Calculated properties

According to rev-vdW-DF2, the band of the torsion of OH bonded to Si (mixed with the Si-O stretch of OH bonded to Hf and Si; one mode per cell) at the reacting site after the step O-Hf(OMe)3* → O-HfH(OMe)2* + H2C=O (earlier: Hf(OMe)4 monomer binds at O-H and loses OMe as MeOH) on (101)-oriented alpha-cristobalite SiO2 with 4.9 Q3 Si-OH surface sites per nm² (cell area 1.6 nm²) (remark: not checked against measurements; the product may have lower forms) has an infrared intensity (per cell, field normal to the surface) of 1.3 km/mol.
According to PBEsol, the band of the symmetric Hf-N stretch of NH2 bonded to Hf (one mode per cell) at the reacting site after the step N-Hf(NH2)(NEtMe)2* + NH3 → N-Hf(NH2)2(NEtMe)* + HNEtMe (earlier: Hf(NEtMe)4 binds at N-H and loses NEtMe as HNEtMe, then NH3 replaces the grafted group's NEtMe with NH2, releasing HNEtMe) on β-Si3N4(0001) with 6.0 NH2/nm² and 6.0 NH/nm² (cell area 1.5 nm²) (remark: not checked against measurements; the product may have lower forms; less sure, as it couples to atoms that were held; rough, from few k-points) has an infrared intensity (per cell, summed over both in-plane directions) of 140 km/mol.
At the r2SCAN+rVV10 level, the band of the bend of SiH bonded to two Cl and Ge (the higher in wavenumber of 2 such; one mode per cell) at the reacting site after the step SiH2Cl2(g) → SiHCl2* + H* (at the two atoms of one dimer (bare Si and bare Ge)) on bare Si(001)-2×1 (cell area 2.4 nm²) (remark: not checked against measurements; the product may have lower forms) shows an infrared intensity (per cell, field normal to the surface) of 0.5 km/mol.
According to PBEsol, the band of the O-H stretch of hydrogen-bonded OH bonded to two Al (the lower in wavenumber of 2 such; 2 modes per cell) at the reacting site before the step O-SiMe3* + TiCl4 → O-TiCl3* + SiMe3Cl (earlier: SiMe3(NMe2) binds at O-H and loses NMe2 as HNMe2) on surface-hydroxylated α-Al2O3(0001) with bridge-bonded OH at an areal density of 15.3 nm⁻² (cell area 1.4 nm²) (remark: not checked against measurements; rough, from few k-points) has an infrared intensity (per cell, summed over both in-plane directions) of 1400 km/mol.
According to PBEsol, the band of the rock of SiH2 bonded to two O (mixed with the skeletal bend at SiH2 bonded to two O; one mode per cell) at the reacting site after the step O-SiH3* + H2O → O-SiH2(OH)* + H2 (earlier: SiH3(NiPr2) binds at O-H and loses NiPr2 as HNiPr2) on a-InGaZnO4 terminated by OH at an areal density of 6.9 nm⁻² (cell area 1.2 nm²) (remark: not checked against measurements; one small patch, and a learned potential made the glass; the product may have lower forms; rough, from few k-points) has an infrared intensity (per cell, summed over both in-plane directions) of 18 km/mol.